Simulation summary

Compound; Symmetry; Theory; Remark; Energy of formation [eV per atom]; lab value
Ir3Sn7; Im-3m; SevenNet-l3i5 (machine-learned potential); -; -0.27; -
K2O; #136; HSE; doubtful: it includes the strain energy of another functional's geometry; -0.95; K2O (cubic, Fm-3m): formation enthalpy -363 kJ/mol
NiPtIn3; P2/m; GGA-PBEsol; -; -0.33; -
Sc2SbO2; I4/mmm; MACE-MPA-0 (machine-learned potential); -; -2.67; -
Sc4SeTe2; #166; mBEEF; doubtful: it includes the strain energy of another functional's geometry; -1.10; -
InTe2; #164; LDA; doubtful: it includes the strain energy of another functional's geometry; -0.12; -
CrN5Ta3Zr; #160; r²SCAN; -; -1.14; -
Ge2MnNiSr; #119; GGA-PBEsol; -; -0.42; -